Calculated properties

When Hf3PtC2 in #63 is calculated with r²SCAN, the volumetric mass density is 14.37 g/cm3, the decomposition energy (negative if stable) is 103 meV per atom, the cohesive energy per atom is 7.69 eV/atom and the total DOS at the Fermi energy is 0.43 per eV per atom. When Cu5FeRh6O13 in #187 is calculated with r2SCAN+U, the volumetric mass density is 6.84 g/cm3 and the decomposition energy (negative if stable) is 13 meV per atom. When Sr2Y2Se5 in #11 is calculated with r²SCAN, the volumetric mass density is 4.81 g/cm3, the decomposition energy (negative if stable) is 26 meV per atom and the cohesive energy per atom is 4.99 eV/atom. When BaSrBiF7 in #19 (nonmagnetic calculation) is calculated with r²SCAN, the volumetric mass density is 5.89 g/cm3 and the cohesive energy per atom is 4.81 eV/atom. When BaIr2O5 in #2 is calculated with r²SCAN, the volumetric mass density is 8.20 g/cm3 and the cohesive energy per atom is 5.25 eV/atom. Measurements on Fe2N (phase not stated) find a density of 7.08 g/cm³ (X-ray density). We ran r²SCAN on diiron nitride (Fe2N) in #2 and found that its volumetric mass density is 6.81 g/cm3, its decomposition energy (negative if stable) is 88 meV per atom, its cohesive energy per atom is 4.73 eV/atom and its total DOS at the Fermi energy is 0.47 per eV per atom. When FeCoGa2 in #123 is calculated with r²SCAN, the volumetric mass density is 8.63 g/cm3, the decomposition energy (negative if stable) is 93 meV per atom, the cohesive energy per atom is 3.86 eV/atom and the total DOS at the Fermi energy is 0.23 per eV per atom. We ran r²SCAN on Sr5Sn2Ge in #57 and found that its volumetric mass density is 4.28 g/cm3, its decomposition energy (negative if stable) is 6 meV per atom, its cohesive energy per atom is 3.16 eV/atom and its total DOS at the Fermi energy is 0.13 per eV per atom. When MgMn2Te3 in P63/mcm is calculated with r2SCAN+rVV10, the volumetric mass density is 5.77 g/cm3, the decomposition energy (negative if stable) is 28 meV per atom and the cohesive energy per atom is 3.40 eV/atom. We ran r2SCAN+rVV10 on CoAl2Se4 in P21/m and found that its volumetric mass density is 4.51 g/cm3, its decomposition energy (negative if stable) is 10 meV per atom and its cohesive energy per atom is 4.11 eV/atom. We ran r2SCAN+rVV10 on PdScAlTe5 in #12 (nonmagnetic calculation) and found that its volumetric mass density is 5.83 g/cm3, its cohesive energy per atom is 3.85 eV/atom and its total DOS at the Fermi energy is 0.171 per eV per atom. We ran r²SCAN on Fe6Ir2GaGe3 in #119 and found that its volumetric mass density is 10.85 g/cm3, its cohesive energy per atom is 4.79 eV/atom and its total DOS at the Fermi energy is 0.554 per eV per atom. When Ag3ScGeO5 in C2/m is calculated with r²SCAN, the volumetric mass density is 6.59 g/cm3, the decomposition energy (negative if stable) is 40 meV per atom and the cohesive energy per atom is 4.63 eV/atom. When CaPb2SnPo2Te2 in #47 is calculated with r2SCAN+rVV10, the volumetric mass density is 7.56 g/cm3, the decomposition energy (negative if stable) is 27 meV per atom, the cohesive energy per atom is 3.42 eV/atom and the total DOS at the Fermi energy is 0.00 per eV per atom. We ran r2SCAN+rVV10 on Bi2VTe5 in #166 and found that its volumetric mass density is 7.26 g/cm3, its decomposition energy (negative if stable) is 105 meV per atom, its cohesive energy per atom is 3.09 eV/atom and its total DOS at the Fermi energy is 0.29 per eV per atom. When Zn2Ga3Ge5 in #164 is calculated with r²SCAN, the volumetric mass density is 5.72 g/cm3, the decomposition energy (negative if stable) is 47 meV per atom, the cohesive energy per atom is 3.04 eV/atom and the total DOS at the Fermi energy is 0.14 per eV per atom. When W3Re2B4C3 in #160 is calculated with r²SCAN, the volumetric mass density is 14.34 g/cm3, the decomposition energy (negative if stable) is 75 meV per atom, the cohesive energy per atom is 7.46 eV/atom and the total DOS at the Fermi energy is 0.18 per eV per atom. When Li2HgGaGeSb in #156 is calculated with r2SCAN+D4, the volumetric mass density is 6.46 g/cm3, the decomposition energy (negative if stable) is 92 meV per atom and the total DOS at the Fermi energy is 0.13 per eV per atom. When Sr9Ni2Pd19 in R-3m is calculated with r²SCAN, the volumetric mass density is 8.28 g/cm3, the decomposition energy (negative if stable) is 23 meV per atom, the cohesive energy per atom is 4.02 eV/atom and the total DOS at the Fermi energy is 0.34 per eV per atom. When FeOsO4 in #12 is calculated with r2SCAN+U, the volumetric mass density is 8.07 g/cm3, the decomposition energy (negative if stable) is 26 meV per atom and the total DOS at the Fermi energy is 0.03 per eV per atom. When IrCuSi2 in #12 is calculated with r²SCAN, the volumetric mass density is 8.57 g/cm3, the decomposition energy (negative if stable) is 221 meV per atom, the cohesive energy per atom is 5.34 eV/atom and the total DOS at the Fermi energy is 0.26 per eV per atom. When Ga3AlO6 in P2/m is calculated with r²SCAN, the volumetric mass density is 5.42 g/cm3, the decomposition energy (negative if stable) is 3 meV per atom and the cohesive energy per atom is 5.30 eV/atom. When Cr3WO6 in #146 is calculated with r2SCAN+U, the volumetric mass density is 7.04 g/cm3 and the decomposition energy (negative if stable) is 83 meV per atom. When Ni2SnRuO6 in #146 is calculated with r2SCAN+U+rVV10, the volumetric mass density is 6.79 g/cm3 and the decomposition energy (negative if stable) is 94 meV per atom. When GaHf2O4 in #1 is calculated with r²SCAN, the volumetric mass density is 9.27 g/cm3, the decomposition energy (negative if stable) is 89 meV per atom, the cohesive energy per atom is 7.02 eV/atom and the total DOS at the Fermi energy is 0.04 per eV per atom. We ran r²SCAN on FePtGa in P63/mmc and found that its volumetric mass density is 12.43 g/cm3, its decomposition energy (negative if stable) is 88 meV per atom, its cohesive energy per atom is 4.77 eV/atom and its total DOS at the Fermi energy is 0.53 per eV per atom. When Bi7CoAl4O18 in #1 is calculated with r2SCAN+rVV10, the volumetric mass density is 8.24 g/cm3, the decomposition energy (negative if stable) is 86 meV per atom and the cohesive energy per atom is 4.92 eV/atom. We ran r²SCAN on AuIn2GaO5 in #194 and found that its volumetric mass density is 8.21 g/cm3, its decomposition energy (negative if stable) is 11 meV per atom and its cohesive energy per atom is 4.42 eV/atom. When MnRu3 in Pm-3m is calculated with r²SCAN, the volumetric mass density is 10.93 g/cm3, the decomposition energy (negative if stable) is 98 meV per atom, the cohesive energy per atom is 5.49 eV/atom and the total DOS at the Fermi energy is 1.04 per eV per atom. We ran r2SCAN+rVV10 on Li2CaB6Te2 in #41 and found that its volumetric mass density is 3.51 g/cm3, its decomposition energy (negative if stable) is 199 meV per atom and its cohesive energy per atom is 4.86 eV/atom. We ran r²SCAN on MgBe2AlP3 in #173 and found that its volumetric mass density is 2.38 g/cm3 and its cohesive energy per atom is 3.82 eV/atom. When Nb2CuB2 in #127 (nonmagnetic calculation) is calculated with r²SCAN, the volumetric mass density is 7.86 g/cm3, the cohesive energy per atom is 6.36 eV/atom and the total DOS at the Fermi energy is 0.293 per eV per atom.